First-principles data

Crystal, Symmetry, Functional, Remark, Result
PbSH2, Cm, rVV10, doubtful, lowest Γ-point phonon frequency excluding acoustic modes (imaginary reported as negative) -128.2 1/cm
SrAgSn3, #107, HSE06, -, atomic volume 28.3 A^3/atom